Computed values

diamond cubic Si (Fd3̄m), complex formed by In at a substitutional site and In at a substitutional site, charge -1, spin 1/2, about D3d symmetry, nucleus: Si with 4 Si at 2.34 to 2.37 Å, 3.71 Å from the atom with the most spin, mean of 6 alike / DD-PBE0 on HSE06 geometries (remark: the isotropic part lacks core polarization) / Si-29 contact hyperfine constant: -17.3 MHz / b(²⁹Si) (A∥ = a + 2b): -2.94 MHz